Calculated properties

HSE06 (relaxed in HSE06) run on substitutional chlorine impurity (Cl_O) in an amorphous oxide of Ga and Zn in the atomic ratio 5:1, O site, d(Ga–O) = 1.83, 1.84, 1.92 Å in the defect-free cell, EF = E_CBM, chemical potentials from ½Cl2 and ½O2 (remark: a learned potential made the glass; not checked against measurements; one site in one model) finished: defect formation energy E^f[X^q] for q = +1 = 3.87 eV
transition-state theory on ωB97M(2)//ωB97M-V run on gas-phase reaction GaH2(tBu) → GaH + isobutane (remark: not checked against measurements) finished: decadic logarithm of k∞ in s⁻¹ at a temperature of 200 °C = -13.2, decadic logarithm of k∞ in s⁻¹ at a temperature of 300 °C = -8.6, decadic logarithm of k∞ in s⁻¹ at a temperature of 400 °C = -5.4
harmonic transition-state theory on RPBE//rev-vdW-DF2 run on bond scission in CH3NH2* yielding CH2NH2* + H* on hexagonal MoSi2(10-11) terminated by Si atoms finished: log10 of the forward rate constant in s⁻¹ at 200 °C = -4.2, log10 of the forward rate constant in s⁻¹ at 300 °C = -1.4, log10 of the forward rate constant in s⁻¹ at 400 °C = 0.7, log10 of the reaction probability per gas-surface collision at 300 °C = -13.6
optB88-vdW//r2SCAN+rVV10 run on amorphous Si2N2O surface terminated with 1.7 NH2, 3.4 OH and 3.4 NH groups per nm², reaction N-H* + GeCl4 → N-GeCl3* + HCl, in-plane cell area 1.18 nm² (remark: not checked against measurements; its edge-sharing tetrahedra may be unusually reactive; one patch of a glass that a learned potential made; the slab has a lower form) finished: final-state energy with products adsorbed, relative to reactants at infinite separation = -0.45 eV, E(separated products) − E(separated reactants) = -0.01 eV, product desorption energy = 0.44 eV
transition-state theory on rev-vdW-DF2//r2SCAN+rVV10 run on bare Ru(0001), RuO4 adsorbed on a full inhibitor layer of 1,3-dimethylimidazol-2-ylidene (bound by IMe → C5H7N2* + ½ H2; 3.8 per nm²), less one molecule per cell,, 1.57 nm² cell (remark: not checked against measurements; with estimated vibrations) finished: Arrhenius E_des for intact molecular desorption at 250 °C = 4.17 eV, decadic logarithm of the molecular desorption rate constant in s⁻¹ at 150 °C = -31.9, decadic logarithm of the molecular desorption rate constant in s⁻¹ at 250 °C = -22.4, decadic logarithm of the molecular desorption rate constant in s⁻¹ at 350 °C = -16.0
scalar-relativistic MP2 run on an isolated pair of neutral Os and Bi atoms, lowest electronic state found, head-on collision, by centre-of-mass energy (remark: not checked against measurements; lacks spin-orbit coupling, which matters here) finished: distance of closest approach r0 at E = 1 eV = 2.011 angstrom, distance of closest approach r0 at E = 3 eV = 1.938 angstrom, distance of closest approach r0 at E = 100 eV = 1.308 angstrom
r2SCAN+rVV10 run on (2,4-dimethylpentadienyl)(ethylcyclopentadienyl)ruthenium adsorbed on amorphous Si3N4 with 4.3 NH2 and 4.3 NH per nm², coverage 0.86 per nm², intact (remark: one small patch, and a learned potential made the glass; the surface is metastable, as it has a lower form) finished: surface distortion energy = 0.06 eV, adsorbate distortion energy = 0.04 eV, interaction term of the adsorption energy, with adsorbate and surface in their deformed geometries = -1.02 eV, Ec^nl contribution to E_ads = -0.67 eV
r2SCAN+rVV10 run on Al(NMe2)3 adsorbed on bare Ge(100), with buckled dimers (p(2×2)), molecular adsorption, coverage 0.78 nm⁻² finished: surface distortion energy = 0.86 eV, adsorbate distortion energy = 2.63 eV, interaction term of the adsorption energy, with adsorbate and surface in their deformed geometries = -6.26 eV, Ec^nl contribution to E_ads = -0.66 eV
r2SCAN+rVV10 run on otherwise H-terminated Si(110), band of the Si-H stretch of SiH bonded to three Si (2 modes per cell) at the reacting site after the step Cl* + H* → HCl(g) (at two bonded surface atoms (Si-Cl and Ge-H)), 1.3 nm² per periodic cell (remark: not checked against measurements; this method's intensities are noisy on Si and Ge, and weak ones by twofold or more; the product may have lower forms) finished: per-cell infrared absorption intensity for light polarized normal to the surface = 27 km/mol
LDA on r2SCAN+rVV10 geometries run on free-standing (110) slab of polar orthorhombic (Pca21) Hf0.5Zr0.5O2 with 8 cation layers, polarization along c, alternating Hf and Zr planes, 3 O replaced by NH per 37 Å² cell on each surface (remark: not checked against measurements; sensitive to the arrangement of H) finished: absolute vacuum-level difference between the two surfaces = 0.00 eV
scalar-relativistic r2SCAN run on free pair of neutral lithium and selenium atoms, lowest electronic state identified finished: HOMO eigenvalue at an interatomic distance of 1.4 Å = -6.03 eV, HOMO eigenvalue at an interatomic distance of 1.5 Å = -5.81 eV, HOMO eigenvalue at an interatomic distance of 1.6 Å = -5.61 eV, HOMO eigenvalue at an interatomic distance of 1.8 Å = -5.12 eV, HOMO eigenvalue at an interatomic distance of 2 Å = -4.83 eV
r²SCAN run on zinc-blende GaP, Tc-for-Ga substitution, total magnetic moment 0 μB for q = 0 and 1 μB for q = -1 (remark: such values missed their lab check) finished: emission FWHM at 0 K for electron capture in charge state 0 = 0.14 eV, emission FWHM at 0 K for hole capture in charge state -1 = 0.14 eV
HSE06 on r2SCAN geometries run on amorphous In-Ga-Zn oxide (In:Ga:Zn = 1:3:2), O atom (bonded to 3 Ga; 2.72 Å from the defect) at interstitial H (charge +1; as a hydroxyl; nearest metals Ga at 2.3 Å, Zn at 2.4 Å, Ga at 3.3 Å, Zn at 3.3 Å and Zn at 3.4 Å) (remark: such values missed their lab check; a learned potential made the glass) finished: ¹⁷O quadrupole coupling constant (C_Q) = 5.93 MHz
HSE run on interstitial O in amorphous In-Ga-Zn oxide (In:Ga:Zn = 10:1:1), at a site where it rests at charge 0 as a peroxide ion, with O bonded to In at 2.09 Å, In at 2.24 Å, and O bonded to Zn at 2.06 Å, In at 2.14 Å, Fermi level at the conduction band minimum, against ½O2 (remark: a learned potential made the glass; not checked against measurements, and a related check on crystals missed; a single hole may be bound too weakly; one site in one model; a lower form of another sort isn't counted) finished: defect formation energy E^f[X^q] for q = -1 = 0.57 eV
RPBE//r2SCAN+rVV10 run on originally adsorbate-free diamond(100) with rows of non-buckled dimers in 2×1 order, with 7.9 O nm⁻² added by adsorption, removal of one surface atom as C(g), 1.01 nm² slab cell (remark: not checked against measurements; a rebuilt layer, which a real surface needn't reach; an upper bound; its electronic state is in doubt; r2SCAN+rVV10's magnetism here may be an artefact) finished: energy cost of removal at the easiest site found, with any ligands abstracted from the surface = 10.32 eV
r²SCAN run on RuAl (space group Pm-3m) finished: ⟨q_Bader⟩ (Ru) = -2.12 e, ⟨q_Bader⟩ (Al) = 2.12 e
RPBE//rev-vdW-DF2 run on reaction CCHCHCCCHO* + O* → CCHCHCCCO* + OH* on the Ir(211) surface (remark: not checked against measurements) finished: surface reaction energy ΔE, each adsorbate in its own cell = -0.04 eV
r²SCAN run on non-crystalline Ga2O3, Ga atom (bonded to 4 O; 3.06 Å from the defect) at an O vacancy holding one H (charge +1; as H on metal; the missing O was bonded to 3 Ga; nearest metals Ga at 1.7 Å, Ga at 1.9 Å, Ga at 2.5 Å, Ga at 3.1 Å and Ga at 3.5 Å) (remark: not checked against measurements; a learned potential made the glass; without the cell's charged background, about 0.2 eV higher per unit of positive charge; with the core hole its sign may differ) finished: initial-state Ga 1s core-level binding energy shift relative to the Ga average in the defect-free film = 0.74 eV, initial-state chemical shift of the Ga 1s XPS binding energy from the same atom's defect-free value = 0.23 eV
harmonic transition-state theory on optB88-vdW//rev-vdW-DF2 run on scission of SiH2Cl2* into SiH2Cl* and Cl* on the (011) face of PtSi terminated by Si (axes b < a < c) (remark: the same calculation in rev-vdW-DF2 missed its lab check on barriers) finished: log10 of the forward rate constant in s⁻¹ at 200 °C = 6.9, log10 of the forward rate constant in s⁻¹ at 300 °C = 7.8, log10 of the forward rate constant in s⁻¹ at 400 °C = 8.5, log10(k_rev/s⁻¹) at 300 °C, per site at unit coverages = -2.9, log10 of the reaction probability per gas-surface collision at 300 °C = -4.1
r²SCAN run on PtAl (space group P213), free-standing (100) nanofilm (thickness 0.73 nm), 6 atomic layers thick, Al/Pt termination on both sides, each cut 0.92 Å above the adjacent Al/Pt layer, at 300 K, current ∥ the less conductive in-plane <100> axis, atomic-sphere projection finished: proportion of the total ballistic conductance G_bal on the Al and Pt atoms of plane 1 from the top = 18.9 %, proportion of the total ballistic conductance G_bal on the Al and Pt atoms of plane 2 from the top = 20.1 %, proportion of the total ballistic conductance G_bal on the Al and Pt atoms of plane 3 from the top = 13.2 %, proportion of the total ballistic conductance G_bal on the Al and Pt atoms of plane 4 from the top = 13.7 %, proportion of the total ballistic conductance G_bal on the Al and Pt atoms of plane 5 from the top = 17.1 %, proportion of the total ballistic conductance G_bal on the Al and Pt atoms of plane 6 from the top = 17.0 %
ωB97X-D3(BJ) run on VOCl3 + HCl → V(OH)Cl4 (addition, gas phase) finished: entropy of activation at 298 K with respect to the free reactants (singlet channel, 1 bar standard state) = -143.1 J/(mol K), zero-point vibrational energy contribution to the enthalpy of activation from separated reactants along the singlet path = 0.8 kJ mol⁻¹
PBEsol on r2SCAN geometries run on Cu3Pt (space group Pm-3m), shear displacement of 1/2[1-10] across the (111) slip plane, slip between atomic layers separated by 2.13 Å (remark: not checked against measurements) finished: unstable stacking-fault energy, relaxed only along the normal = 645 mJ/m², generalized stacking fault energy (GSFE) at the end of the slip path, relaxed only normal to the fault plane = 69.7 mJ/m²
optB88-vdW//r2SCAN+rVV10 run on amorphous HfO2 surface bearing 6.7 OH groups per nm², reaction [C4H10N]* + HfCp(NMe2)3 → NMe2* + [C4H10N]Hf(C5H5)(NMe2)2 (HfCp(NMe2)3 = (cyclopentadienyl)tris(dimethylamido)hafnium) at a full inhibitor layer of butylamine (bound by BuNH2 + OH* → C4H10N* + H2O; 4.2 per nm²), less one molecule per cell,, in-plane cell area 1.19 nm² (remark: not checked against measurements; one patch of a glass that a learned potential made) finished: E(separated products) − E(separated reactants) = 0.33 eV
r2SCAN on HSE06 geometries run on 4H-SiC (space group P63mc), interstitial B, 4H polytype, charge 0, spin 1/2, about Cs symmetry, nucleus: Si with 3 C at 1.86 to 1.89 Å and 1 B at 1.90 Å, 2.57 Å from the atom with the most spin (remark: this charge is never the stable one) finished: net unpaired spin inside the atomic Voronoi polyhedron = 0.065 electrons